DFT results

Pb3Sn3SeTe5 [P2/m] was studied in DFT-PBEsol, where its wavenumber of the lowest-lying optical phonon at the Brillouin zone centre (negative if imaginary) equals -43.09 cm^-1.
Within DFT-PBEsol, the Co-In compound Co8In [I4/mmm, tetragonal] is found to have a wavenumber of the lowest-lying optical phonon at the Brillouin zone centre (negative if imaginary) of 112.9 cm^-1.